At the rev-vdW-DF2 level, the reaction Mo(PhEt)2* → Mo(PhEt)* + PhEt* on Mo(110) precovered with 9.1 H per nm² (1.75 nm² cell, PhEt: ethylbenzene) (remark: this method missed its lab check on clean surfaces' barriers; the path may rise further; any barrier to entering the layer is left out; only an estimate, as no saddle converged) shows an ETS relative to the gas-phase reactant of -0.67 eV.
At the rev-vdW-DF2 level, H2O* → OH* + H* on Ru(10-15) already carrying 13.3 × 10¹⁴ O adatoms/cm² (1.35 nm² surface supercell) (remark: this method missed its lab check on clean surfaces' barriers; the barrier may be too high, as the path starts above the reactants' lowest state; the layer rearranges into a higher form than its reference, and a lower one may exist; the search may have missed a lower arrangement of the layer) shows an ETS relative to the gas-phase reactant of 1.32 eV and a difference in gas-referenced transition-state energy between the covered and clean surfaces (covered − clean) of 1.66 eV.
At the rev-vdW-DF2 level, the reaction Cu(dmap)2* → Cu(dmap)* + dmap* on Al-terminated θ-CuAl2(001) precovered with 3.8 CH3 per nm² (1.83 nm² cell, dmap: 1-dimethylamino-2-propoxide) (remark: this method missed its lab check on clean surfaces' barriers; the saddle has no imaginary mode on a rigid slab; the surface itself rearranges; the layer rearranges into a higher form than its reference, and a lower one may exist; the search may have missed a lower arrangement of the layer) shows an ETS relative to the gas-phase reactant of -4.54 eV.
At the RPBE//rev-vdW-DF2 level, the reaction SiH3CH3* → CH3* + SiH3* on Si-terminated MnP-type RhSi(011) (axes b < a < c) shows an ETS relative to the gas-phase reactant of 2.12 eV.
According to r²SCAN+rVV10//rev-vdW-DF2, the reaction CH2NH* → CH2* + NH* on Si-terminated C49-TiSi2(021) (axes a < c < b) (remark: the same calculation in rev-vdW-DF2 missed its lab check) has an ETS relative to the gas-phase reactant of -1.27 eV.
At the RPBE//rev-vdW-DF2 level, the reaction Ir(EtCp)(chd)* → Ir(EtCp)* + chd* on Ir(111) precovered with 1.2 (EtCp) per nm² (1.61 nm² cell, chd: 1,3-cyclohexadiene) shows an ETS relative to the gas-phase reactant of 4.61 eV.
According to RPBE//rev-vdW-DF2, the reaction SiCl2I2* → SiCl2I* + I* on Ni/Si-terminated NiSi(111) has an ETS relative to the gas-phase reactant of 0.50 eV.
At the RPBE//rev-vdW-DF2 level, cleavage of iodine from surface-bound SiH2I2, with SiH2I and I both staying adsorbed, on CoSi2(111) terminated by silicon shows an ETS relative to the gas-phase reactant of 0.80 eV.
According to optB88-vdW//rev-vdW-DF2, the reaction Rh(acac)3* → Rh(CH3C(O)CHC(CH2)O)(acac)2* + H* on Rh(111) precovered with 0.6 acac per nm² (1.57 nm² cell, acac: acetylacetonate) (remark: the same calculation in rev-vdW-DF2 missed its lab check on clean surfaces' barriers; any barrier to entering the layer is left out) has an ETS relative to the gas-phase reactant of -2.17 eV.
According to RPBE//rev-vdW-DF2, SiCl2* → SiCl* + Cl* on O-precovered Co/Si-terminated CoSi(100) (10.2 O/nm²) (1.17 nm² surface supercell) (remark: the layer has a lower arrangement that the search missed; the saddle has no imaginary mode on a rigid slab; the surface itself rearranges; the layer rearranges into a lower form than its reference; may include a further rebuilding of the surface) has an ETS relative to the gas-phase reactant of -1.19 eV and a difference in gas-referenced transition-state energy between the covered and clean surfaces (covered − clean) of 0.17 eV.
According to rev-vdW-DF2, the reaction Br2* → 2 Br* on Si-terminated TaSi2(10-12) (remark: this method missed its lab check; the saddle is mainly another motion than the bond's breaking; a reactant or product has no intact minimum) has an ETS relative to the gas-phase reactant of -0.82 eV.
According to rev-vdW-DF2, the reaction cyclo[CH(SiI3)CHCHCHCH]* → (Cp)* + SiI3* on Sc/Si-terminated ScSi(010) (axes c < a < b) (remark: this method missed its lab check; it probably has a faster way to split; only an estimate, as no saddle converged; a reactant or product has no intact minimum) has an ETS relative to the gas-phase reactant of -1.48 eV.
At the RPBE//rev-vdW-DF2 level, the reaction Zr(N(CH3)2)4* → Zr(N(CH3)2)3* + N(CH3)2* on Si-terminated ZrSi2(021) (axes c < a < b) shows an ETS relative to the gas-phase reactant of 0.47 eV.
According to RPBE//rev-vdW-DF2, *CH3CH2CH3 → *CH3CH2CH2 + *H on the Al/Co-terminated CoAl(110) facet has an ETS relative to the gas-phase reactant of 1.09 eV.
According to RPBE//rev-vdW-DF2, the reaction Mo(N(CH3)2)4* → Mo(N(CH3)2)3* + N(CH3)2* on Si-terminated tetragonal MoSi2(112) precovered with 15.7 Si per nm² (1.65 nm² surface supercell) (remark: the barrier may be too high, as the path starts above the reactants' lowest state; the search may have missed a lower arrangement of the layer; the layer is metastable) has an ETS relative to the gas-phase reactant of 0.26 eV.
At the rev-vdW-DF2 level, SiBrI3* dissociation to SiBrI2* + I* over Si-terminated TiSi(210) (lattice constants b < c < a) (remark: this method missed its lab check; it probably has a faster way to split; further bonds break past the saddle) shows an ETS relative to the gas-phase reactant of -2.25 eV.